r²SCAN+rVV10 run on a free-standing (011) film of 12 cation layers cut from polar orthorhombic (Pca21) ZrO2, polar axis c, with 1 × (OH⁻ added on the positive face and H⁺ added on the negative face) per 38 Å² cell (remark: not checked against measurements) finished: average bond distance in metal layer 7 counting from the positively polarised surface = 2.148 angstrom, average bond distance in metal layer 8 counting from the positively polarised surface = 2.148 angstrom, average bond distance in metal layer 9 counting from the positively polarised surface = 2.147 angstrom, average bond distance in metal layer 10 counting from the positively polarised surface = 2.146 angstrom, average bond distance in metal layer 11 counting from the positively polarised surface = 2.154 angstrom, average bond distance in metal layer 12 counting from the positively polarised surface = 2.095 angstrom
r²SCAN+rVV10 run on freestanding (101)-oriented HfO2 thin film 8 cation layers thick, cut from the ferroelectric orthorhombic Pca2_1 phase, 1 by 2 cell, polar axis c, positive face takes up 1 OH⁻ and negative face an equal number of H⁺ per 73 Å² cell (remark: not checked against measurements) finished: average bond distance in metal layer 7 counting from the positively polarised surface = 2.113 angstrom, average bond distance in metal layer 8 counting from the positively polarised surface = 2.066 angstrom
r²SCAN+rVV10 run on freestanding (011)-oriented Hf0.5Zr0.5O2 thin film 8 cation layers thick, cut from the ferroelectric orthorhombic Pca2_1 phase, 1 OH⁻ attached to the positive polar surface and 1 H⁺ to the negative one per 75 Å², 1×2 in-plane supercell, polar c axis, Hf planes alternating with Zr planes (remark: not checked against measurements) finished: average bond distance in metal layer 7 counting from the positively polarised surface = 2.116 angstrom, average bond distance in metal layer 8 counting from the positively polarised surface = 2.066 angstrom